Computed values

We ran DFT-r2SCAN on the (110) face of tetragonal V₄Fe₅Ga [P4/mmm] (8.0 Å thick layer) (remark: doubtful) and found that its magnetic moment is 0.3 μB per atom. When the (10-10) face of hexagonal Ca₃ZnAl₃Ge₂ [P-62m] (12.1 Å thick layer) is calculated with HISS (remark: doubtful: it includes the strain energy of another functional's geometry), the surface energy is 0.9 J/m². When rhombohedral ordered Cd₀.₆Zn₀.₄Se₀.₄Te₀.₆ [R3m] is calculated with HISS, the computed smallest direct gap is 1.517 eV. When Mn2Fe4CoNi2Pd3 [Pmm2] is calculated with DFT-PBEsol, the magnetic moment is 1.8 μB per atom. We ran MS-B86bl on trigonal ordered In₀.₅Al₀.₅P₀.₂₅As₀.₇₅ [P3m1] and found that its computed smallest direct gap is 0.850 eV. When a neutral germanium antisite on the tellurium site (Ge_Te) (site 2 of 7) in trigonal ScGeSb₃Te₇ [P3m1] (supercell of 36 atoms) is calculated with DFT-r2SCAN, the computed gap between filled and empty levels is 0.000 eV. When iron substituting for nickel (Fe_Ni) (site 2 of 2) in alpha-nickel(II) molybdate [C2/m] (substituted fraction x = 1/4) is calculated with DFT-HSE06 (remark: doubtful: it includes the strain energy of another functional's geometry), the substitution energy is -0.2 eV. We ran DFT-PBEsol on the (110) face of cubic HfZrMoIr [F-43m] (6.9 Å thick layer) and found that its surface energy is 2.5 J/m².